crystal & space group & system & method & remark & electron capture cross section by direct multiphonon emission at 300 K for the defect in charge state -2 [cm²] & electron capture cross section by direct multiphonon emission at 150 K for the defect in charge state -2 [cm²] & electron capture cross section by direct multiphonon emission at 450 K for the defect in charge state -2 [cm²] & C$_{n}$ (300 K, direct multiphonon capture, defect charge q = -2 before capture) [cm³/s] & apparent activation energy for thermally activated electron capture, from σ$_{n}$(T) near 300 K, capture at charge -2 [eV] \\
\hline
HfO$_{2}$ & No. 29 & tantalum dopant on a hafnium site (Ta$_{Hf}$), spin magnetic moments of 1 and 0 μB in charge states -2 and -3, respectively, metastable in charge state -3 & HSE06 + one-dimensional multiphonon theory & one charge is never the lowest (negative U); such values missed their lab check badly, and real capture can be far faster & 1.2e-18 & 6.2e-20 & 4.9e-18 & 9.8e-12 & 0.10 \\